Computed values

Mn2ZrGe4O12 (P4/nbm) by r2SCAN+U shifted to the HSE06 gap → direct absorption onset at α = 1 μm⁻¹ 4.40 eV, calculated absorption edge offset above Eg 1.01 eV, direct absorption onset at α = 10 μm⁻¹ 5.34 eV, direct absorption coefficient at 589 nm 0.00 per μm, ideal solar conversion efficiency of a 0.5 micron thick PV cell without phonon-assisted absorption 0.2 %
Li8GeO6 (No. 185) by r2SCAN shifted to the HSE06 gap → direct absorption onset at α = 1 μm⁻¹ 5.56 eV, calculated absorption edge offset above Eg 0.06 eV, direct absorption onset at α = 10 μm⁻¹ 6.88 eV, direct absorption coefficient at 589 nm 0.00 per μm, ideal solar conversion efficiency of a 0.5 micron thick PV cell without phonon-assisted absorption 0.0 %
K3GdGe3O8(OH)2 (Pnma) by r2SCAN shifted to the HSE06 gap → direct absorption onset at α = 1 μm⁻¹ 5.80 eV, calculated absorption edge offset above Eg 0.28 eV, direct absorption onset at α = 10 μm⁻¹ 6.73 eV, direct absorption coefficient at 589 nm 0.00 per μm, ideal solar conversion efficiency of a 0.5 micron thick PV cell without phonon-assisted absorption 0.0 %
CsCo2ScCl8 (No. 12) by r2SCAN+U+rVV10 shifted to the HSE06 gap → direct absorption onset at α = 1 μm⁻¹ 4.32 eV, calculated absorption edge offset above Eg 0.10 eV, direct absorption onset at α = 10 μm⁻¹ 4.77 eV, direct absorption coefficient at 589 nm 0.00 per μm, ideal solar conversion efficiency of a 0.5 micron thick PV cell without phonon-assisted absorption 0.0 %
Cs3TbY2S6 (No. 12) by r2SCAN+rVV10 shifted to the HSE06 gap (remark: 4f levels left out) → direct absorption onset at α = 1 μm⁻¹ 3.62 eV, calculated absorption edge offset above Eg 0.58 eV, direct absorption onset at α = 10 μm⁻¹ 3.77 eV, direct absorption coefficient at 589 nm 0.00 per μm, ideal solar conversion efficiency of a 0.5 micron thick PV cell without phonon-assisted absorption 0.7 %
Ca4Al2(CO3)(OH)12·5H2O (No. 1) by r2SCAN+rVV10 shifted to the HSE06 gap → direct absorption onset at α = 1 μm⁻¹ 6.79 eV, calculated absorption edge offset above Eg 0.30 eV, direct absorption onset at α = 10 μm⁻¹ 8.32 eV, direct absorption coefficient at 589 nm 0.00 per μm, ideal solar conversion efficiency of a 0.5 micron thick PV cell without phonon-assisted absorption 0.0 %
Pb5ZnGa6S15 (No. 40) by r2SCAN shifted to the HSE06 gap → direct absorption onset at α = 1 μm⁻¹ 3.19 eV, calculated absorption edge offset above Eg 0.09 eV, direct absorption onset at α = 10 μm⁻¹ 3.41 eV, direct absorption coefficient at 589 nm 0.00 per μm, ideal solar conversion efficiency of a 0.5 micron thick PV cell without phonon-assisted absorption 2.8 %
C10H18O4Pb (No. 2) by r2SCAN shifted to the HSE06 gap + SOC → direct absorption onset at α = 1 μm⁻¹ 5.37 eV, calculated absorption edge offset above Eg 0.07 eV, direct absorption onset at α = 10 μm⁻¹ 5.52 eV, direct absorption coefficient at 589 nm 0.00 per μm, ideal solar conversion efficiency of a 0.5 micron thick PV cell without phonon-assisted absorption 0.0 %
Zn3GaB6PO12 (No. 160) by r2SCAN shifted to the HSE06 gap → direct absorption onset at α = 1 μm⁻¹ 5.78 eV, calculated absorption edge offset above Eg 0.04 eV, direct absorption onset at α = 10 μm⁻¹ 6.86 eV, direct absorption coefficient at 589 nm 0.00 per μm, ideal solar conversion efficiency of a 0.5 micron thick PV cell without phonon-assisted absorption 0.0 %
K2CeCl8 (No. 12) by r2SCAN+rVV10 shifted to the HSE06 gap → direct absorption onset at α = 1 μm⁻¹ 3.22 eV, calculated absorption edge offset above Eg 0.21 eV, direct absorption onset at α = 10 μm⁻¹ 3.59 eV, direct absorption coefficient at 589 nm 0.00 per μm, ideal solar conversion efficiency of a 0.5 micron thick PV cell without phonon-assisted absorption 2.5 %
C14H10O2 (No. 2) by r2SCAN+rVV10 shifted to the HSE06 gap → direct absorption onset at α = 1 μm⁻¹ 3.11 eV, calculated absorption edge offset above Eg 0.28 eV, direct absorption onset at α = 10 μm⁻¹ 3.73 eV, direct absorption coefficient at 589 nm 0.00 per μm, ideal solar conversion efficiency of a 0.5 micron thick PV cell without phonon-assisted absorption 3.8 %
NaCdZr2F11 (No. 12) by r2SCAN shifted to the HSE06 gap → direct absorption onset at α = 1 μm⁻¹ 8.77 eV, calculated absorption edge offset above Eg 0.50 eV, direct absorption onset at α = 10 μm⁻¹ 9.17 eV, direct absorption coefficient at 589 nm 0.00 per μm, ideal solar conversion efficiency of a 0.5 micron thick PV cell without phonon-assisted absorption 0.0 %